Calculated properties

rocksalt GaTe by r²SCAN => density of states within about 0.4 eV of the Fermi energy 0.371 states/eV per atom
Sc3ZnGa2 in P-3m1, point defect Pb_{Ga} (site 2 of 3), 1 out of 12 by vdW-DF3-opt1 => density of states within about 0.4 eV of the Fermi energy 0.604 states/eV per atom
ZrTa2Ir9 in P4/mmm, neutral Ir vacancy (site 4 of 4), 24-atom cell by WC => density of states within about 0.4 eV of the Fermi energy 0.617 states/eV per atom
Zr3TaWC5 in Cm, neutral point defect Vac_{Zr} (site 2 of 3), 30-atom supercell by PBEsol => density of states within about 0.4 eV of the Fermi energy 0.365 states/eV per atom
NiAs-type PtSn, point defect Cr_{Sn}, 1 out of 16 by PBEsol => density of states within about 0.4 eV of the Fermi energy 0.410 states/eV per atom, near-EF spin polarization 10.40 %, total spin magnetic moment of the cell 3.841 Bohr magnetons, maximum local spin moment 3.461 Bohr magnetons
SnGe3Si in R3m, point defect Ga_{Sn} (site 1 of 2), 1 out of 6 by PBEsol (remark: doubtful: it relaxed to a cell whose proportions differ from the given one's by over 8%) => density of states within about 0.4 eV of the Fermi energy 0.104 states/eV per atom
Ba2NiO4 in I4/mmm, K substituting for Ba, 25% K by v2-sregTM => density of states within about 0.4 eV of the Fermi energy 0.789 states/eV per atom, near-EF spin polarization -51.19 %, total spin magnetic moment of the cell 2.677 Bohr magnetons, maximum local spin moment 0.635 Bohr magnetons
LaOsGe3 in I4mm by optB86b-vdW => density of states within about 0.4 eV of the Fermi energy 0.382 states/eV per atom
Si8C7Ge in Pmm2, point defect B_{C} (site 2 of 5), 1 out of 14 by GFN1-xTB (tight binding) => density of states within about 0.4 eV of the Fermi energy 0.039 states/eV per atom
Ti2ZnAl in P4/mmm, neutral point defect Ti_{Zn}, 32-atom supercell by TM => density of states within about 0.4 eV of the Fermi energy 0.976 states/eV per atom
TiW in R3, point defect Ta_{W} (12-fold site), 1 out of 16 by vdW-DF2 => density of states within about 0.4 eV of the Fermi energy 1.135 states/eV per atom
V2MnCo9 in P4/mmm, point defect Fe_{Co} (site 1 of 4), Fe doping level: 11.1% by PBEsol+SOC (remark: doubtful) => density of states within about 0.4 eV of the Fermi energy 1.130 states/eV per atom, total spin magnetic moment of the cell 0.217 Bohr magnetons, maximum local spin moment 1.942 Bohr magnetons, maximum on-site orbital magnetic moment (absolute value) 0.049 Bohr magnetons
MgLa14Bi in P4/mmm, neutral Mg-on-La antisite (site 5 of 5), 32-atom cell by HISS (remark: doubtful: the cells may differ in a second way, such as a distortion that only some of them made, so their differences needn't come from the stated change) => density of states within about 0.4 eV of the Fermi energy 1.027 states/eV per atom
Co2AuSi4 in R-3m, point defect Ag_{Au}, 1 out of 4 by HSE06 => density of states within about 0.4 eV of the Fermi energy 0.295 states/eV per atom
Ra2ScPtO6 in Fm-3m by HSE06 (remark: doubtful: the cells may be in different spin or electronic states, so their differences needn't come from the stated change) => density of states within about 0.4 eV of the Fermi energy 0.524 states/eV per atom
LaZrGe in I4/mmm, neutral point defect Vac_{Zr}, 30-atom supercell by vdW-DF-cx => density of states within about 0.4 eV of the Fermi energy 1.179 states/eV per atom